| crystal | symmetry | method | theoretical band gap [eV] |
|---|---|---|---|
| potassium thallium gallium fluoride KTl₂GaF₆ | Fm3̄m | HSE06 | 5.93 |
| Li11Be2N5 | R3m | r2SCAN | 1.94 |